Computed values

[DFT (PBEsol)] Hf2Zr3N4 (space group No. 164), (10-11) slab, 5.4 Å thick film: computed band gap = 0.0 eV
[hybrid DFT (HSE06)] La2SnO5 (space group No. 55): computed band gap = 3.9 eV
[HISS] CaAuAs (space group P63mc), (11-20) surface, 11.0 Å film: computed band gap = 1.3 eV
[r2SCAN+rVV10] TiNb2Cu12 (space group No. 87): computed band gap = 0.0 eV
[hybrid DFT (HSE06)] Ba3In2Ge2 (space group No. 71), (100) slab, 11.2 Å thick film: computed band gap = 0.0 eV
[HISS] V3SiC (space group No. 63), (110) slab, 5.8 Å thick film: computed band gap = 0.0 eV
[DFT (PBEsol)] Y2ScIn3Se6 (space group No. 12), (010) slab, 6.0 Å thick film: computed band gap = 0.1 eV
[HISS] HfTiZr8In2 (space group C2/m): computed band gap = 0.0 eV